Simulation summary

Formula  Case  Theory  Remark  Harmonic frequency ω [cm^-1]  ω_harm (D in place of H) [cm^-1]
(101) surface of α-cristobalite SiO2 with 4.9 Q³ silanols/nm²  band of the C-C stretch of CH bonded to two C and Mg (the lower in wavenumber of 2 such; one mode per cell) at the reacting site after the step O-SiMe3* + MgCp2 → O-Mg(C5H5)* + Si(C5H5)Me3 (earlier: SiMe3(NMe2) binds at O-H and loses NMe2 as HNMe2), 1.6 nm² cell  r2SCAN+rVV10  such values missed their lab check in r2SCAN+rVV10; the product may have lower forms  1138  1081